DFT results

[RPA, on RPBE's structures] (011) NiPtGe₂ surface (P2₁/m), sites: 1: RPA adsorption energy of H = -0.29 eV
[DFT (r2SCAN)] (010) YHgCd₂ surface (Cmcm) (remark: on (010), next to Cd and Y): activation barrier Ea for dissociative adsorption of H₂(g) calculated with the r2SCAN functional = 0.388 eV, EFS(H₂ dissociation, adjacent fragments, r²SCAN) = 0.07 eV, r2SCAN transition-state energy for H₂ dissociation = 0.39 eV
[the study of doping limits (r2SCAN+rVV10, against HSE06's band edges)] orthorhombic inverse perovskite Ca₃GeO (Pnma): E_CBM − E_pin for n-type doping = -0.33 eV
[RPBE] NiIrGe2 (Pmn21), (101) surface (remark: on the second side of (101), next to Ir and Ni): Ea(H₂(g) dissociative adsorption, RPBE) = 0.29 eV, RPBE energy of the H₂ dissociation transition state relative to the gas-phase molecule and clean surface = 0.29 eV, RPBE energy of H₂ fragments coadsorbed on neighboring sites = 0.24 eV
[DFT (r2SCAN)] Na₂O₂·8H₂O (C2/c): average volume per atom = 8.0 A^3/atom
[a learned potential, quasi-harmonic to first order, on a structure that the potential relaxed and DFT didn't] C40 VSi₂: average linear thermal expansion coefficient at room temperature (machine-learning potential) = 8.3 10⁻⁶/K, mean αL (ML potential, 300–1000 K) = 9.4 10⁻⁶/K, mean Grüneisen constant at room temperature using a machine-learned force field = 1.57, αV KT (300 K, ML potential) = 4.29 MPa/K, MLIP-predicted coefficient of thermal expansion αa at room temperature = 8.9 10⁻⁶/K, linear thermal expansion coefficient along the b axis at room temperature from a machine-learned potential = 8.9 10⁻⁶/K [experiment: linear thermal expansion coefficient = 11.2 10⁻⁶/K (C40), linear thermal expansion coefficient = 11.2 10⁻⁶/K (298 K)]
[DFT (r2SCAN)] PbBiNi₂O₆ (R3): net magnetic moment μ = 0.08 μB per atom
[r2SCAN+rVV10] La₁₆FeCu₁₅Sb₃₂ (I4̄2m): average volume per atom = 24.8 A^3/atom
[r2SCAN+rVV10] (011̄2) Ca₃MoO₆ surface (R3̄): γ_surf = 1.20 J/m²
[r2SCAN+rVV10] (100) K₃GaTe₃ surface (P2₁/c): valence band maximum below the vacuum level = 4.15 eV
[r2SCAN+rVV10] (110) Al₂SbAs surface (P4̄m2): γ_surf = 1.03 J/m²
[DFT (r2SCAN)] InGa₃N₄ (Cm): bulk modulus = 177 GPa
[DFT (r2SCAN)] Pb₂TmSbO₆ (C2/c): formation energy = -2.11 eV atom⁻¹
[DFT (r2SCAN)] (111) L12 MnZn₃ surface (Pm3̄m): Ead (intact H₂O, r2SCAN) = -0.37 eV
[DFT (r2SCAN)] Ta₄WSi₃ (I4/mcm): average vacancy-set energy = 2.18 eV
[DFT (r2SCAN)] chalcopyrite-type ZnSiP₂: density = 3.41 g/cm^3, cohesive energy of the solid = 3.63 eV atom⁻¹ [experiment: density = 3.35 g/cm³ (chalcopyrite, pycnometric)]